Simulation summary

hexagonal gallium mononitride (GaN) [P6̄m2] by DFT (LDA) (remark: doubtful: it relaxed to a cell whose proportions differ from the given one's by over 8%) => directional harmonic mean hole mass ⟨1/m_h*⟩⁻¹ 1.293 m_0, shear modulus (VRH average) 45.62 GPa, isotropic Young's modulus in the Voigt–Reuss–Hill (VRH) scheme 121.2 GPa, C11 439.6 GPa, C12 310.0 GPa; vs expt.: GaN (P63mc): shear modulus 118 GPa, Young's modulus 290 GPa; GaN (wurtzite, P63mc): hole mass 0.8 m_e
rhombohedral ZnMgNBr [R3m], at a pressure of 1.5 GPa by DFT (LDA) => directional harmonic mean hole mass ⟨1/m_h*⟩⁻¹ 0.673 m_0
HfZrTi2O8 [Cm] by DFT-PBE (remark: doubtful: the cell may not be fully relaxed) => directional harmonic mean hole mass ⟨1/m_h*⟩⁻¹ 2.748 m_0
monoclinic GeSi₂O₆ [C2], uniaxial [001] strain of -2.4% by PW91 => directional harmonic mean hole mass ⟨1/m_h*⟩⁻¹ 2.961 m_0, E_strain 2.336 meV atom⁻¹, longitudinal stress in uniaxial tension (+) or compression (−) -2.363 GPa
hexagonal ordered ScGa₀.₅Al₀.₅O₃ [P6̄m2], uniaxial strain ∥ [11̄00]: -2.25%, transverse dimensions constant by DFT-PBEsol => directional harmonic mean hole mass ⟨1/m_h*⟩⁻¹ 1.148 m_0, E_strain 5.474 meV atom⁻¹, longitudinal stress in uniaxial tension (+) or compression (−) -7.442 GPa
orthorhombic ordered W₀.₇₅Mo₀.₂₅Se₁.₅Te₀.₅ [Pmm2], [010]–[001] shear strain: +5.4% by rSCAN => directional harmonic mean hole mass ⟨1/m_h*⟩⁻¹ 0.899 m_0
orthorhombic ordered Sn₀.₇₅Ge₀.₂₅O₂ [Immm], (100) in-plane biaxial strain of +1% by DFT-r2SCAN => directional harmonic mean hole mass ⟨1/m_h*⟩⁻¹ 1.428 m_0, E_strain 2.095 meV atom⁻¹, average in-plane stress (tensile positive) 3.279 GPa
WMo3S6Se2 [P-6m2], +2.25% uniaxial strain along [11-20] by PBE+D3(BJ) => directional harmonic mean hole mass ⟨1/m_h*⟩⁻¹ 0.748 m_0, E_strain 5.425 meV atom⁻¹, longitudinal stress in uniaxial tension (+) or compression (−) 4.368 GPa
monoclinic Mg₃Al₃InSc₂O₁₂ [Cm] by DFT-PBEsol (remark: doubtful) => directional harmonic mean hole mass ⟨1/m_h*⟩⁻¹ 2.390 m_0
cubic perovskite barium zirconium oxide, [001]–[110] shear strain: +0.75% by optB88-vdW (remark: doubtful) => directional harmonic mean hole mass ⟨1/m_h*⟩⁻¹ 1.225 m_0
trigonal ordered In₀.₂₅Ga₀.₇₅Se [P3m1] by r2SCAN+D3(BJ) => directional harmonic mean hole mass ⟨1/m_h*⟩⁻¹ 0.298 m_0
Li2TaNbO6 [P4/m], at 10 GPa by MS2 => directional harmonic mean hole mass ⟨1/m_h*⟩⁻¹ 1.777 m_0